Simulation summary

rev-vdW-DF2 gives the elementary step Ir(CH2CHCH2)(CO)3* + * → Ir(CO)3* + CH2CHCH2* on Ir(211) (remark: it probably has a faster way to split) a d(Ir–C) at the transition state for the bond being cleaved of 2.60 Å, a magnitude of the TS imaginary frequency with the slab atoms held fixed of 136 cm-1, a net Bader charge of the adsorbate at the transition state of -0.41 e and a ZPE correction to the forward barrier of 0.00 eV. rev-vdW-DF2 predicts that the reaction IrCp(CO)* → Ir(CO)* + (Cp)* on Si-terminated IrSi(011) (axes b < a < c) has a d(Ir–C) at the transition state for the bond being cleaved of 2.47 Å, a magnitude of the TS imaginary frequency with the slab atoms held fixed of 94 cm-1, a net Bader charge of the adsorbate at the transition state of -1.35 e and a ZPE correction to the forward barrier of -0.06 eV. rev-vdW-DF2 gives the reaction Ir(C2H4)2(Cp)* + H* → Ir(C2H4)2* + CpH* on Al/Ir-terminated IrAl(110) (remark: DFT didn't follow the whole path) a d(Ir–C) at the transition state for the bond being cleaved of 2.12 Å, a r(C···H) of the newly forming bond in the transition structure of 2.31 Å, a magnitude of the TS imaginary frequency with the slab atoms held fixed of 122 cm-1, a net Bader charge of the adsorbate at the transition state of -0.50 e and a ZPE correction to the forward barrier of 0.05 eV.